Simulation summary

| Formula | System | Functional | Shortest Ru(adsorbate)–Ru(surface) bond length [Å] | Nearest surface Ru distance from adsorbate C [Å] | Nearest surface Ru distance from adsorbate O [Å] | Longest intra-adsorbate C-C bond length [Å] | Longest Ru-O bond length in the adsorbate [Å] | Longest C-O bond length in the adsorbate [Å] |
|---|---|---|---|---|---|---|---|---|
| RuO(acac) surface species on the (10-11) facet of Ru | acac: acetylacetonate | rev-vdW-DF2 | 2.46 | 2.15 | 2.04 | 1.51 | 2.13 | 1.38 |